Computed values

Within ωB97M-V//r2SCAN+rVV10, the reaction Si-H* + SiH3Cl → Si-Cl* + SiH4 on 2×1 reconstruction of the Si0.5Ge0.5 (100) surface terminated with one hydrogen per dimerized atom (1.22 nm² cell) (remark: not checked against measurements; one random arrangement of the alloy) is found to have a reaction energy from the separated reactants to the adsorbed products of -0.29 eV, an energy of the separated products relative to the separated reactants of -0.07 eV and an energy of desorption of the volatile product of 0.22 eV.
The reaction C4H12NOSi* + H* → C4H13NOSi at a full inhibitor layer of bis(dimethylamino)dimethylsilane (bound by SiMe2(NMe2)2 + H* → SiC4H12N* + C2H7N; 2.8 per nm²) on native oxide of Co metal (wurtzite CoO(0001) model, 5.7 bridging OH groups per nm²) (1.40 nm² cell) was studied in r2SCAN+rVV10 (remark: this method missed its lab check on layers' densities and losses), where its heat of reaction at the DFT energy level (ΔE), to adsorbed products equals 1.58 eV, its reaction energy to the separated products equals 2.71 eV and its energy of desorption of the volatile product equals 1.14 eV.
Within ωB97M-V//r2SCAN+rVV10, the reaction [C8H17S]* + Hf(NMe2)4 → NMe2* + [C8H17S]Hf(NMe2)3 (Hf(NMe2)4 = tetrakis(dimethylamido)hafnium) at a full inhibitor layer of 1-octanethiol (bound by OctSH + OH* → C8H17S* + H2O; 4.2 per nm²) on a-HfO2 (6.7 OH/nm²) (1.19 nm² cell) (remark: not checked against measurements; one patch of a glass that a learned potential made) is found to have a reaction energy from the separated reactants to the adsorbed products of 1.68 eV.
Within HSE06-D3(BJ)//r2SCAN+rVV10, the reaction Ru(EtCp)2 → C14H17Ru* + H* (by C-H scission; Ru(EtCp)2 = bis(ethylcyclopentadienyl)ruthenium) at a full inhibitor layer of butylphosphonic acid (bound by BuPO3H2 + OH* → PC4H10O3* + H2O; 3.4 per nm²), less one molecule per cell, on amorphous MoO3 surface bearing 4.1 OH groups per square nanometer, a model of the native oxide on Mo metal (1.46 nm² cell) (remark: not checked against measurements; its electronic state is in doubt; may be too low, as electrons probably enter the slab's coarsely sampled conduction band; one patch of a glass that a learned potential made; the reference layer relaxed to a lower form) is found to have a reaction energy from the separated reactants to the adsorbed products of -0.17 eV.